First-principles data

Pb$_{5}$SnS$_{2}$Te$_{4}$ (Pm, no. 6); EV93; computed E$_{g}$^dir 0.829 eV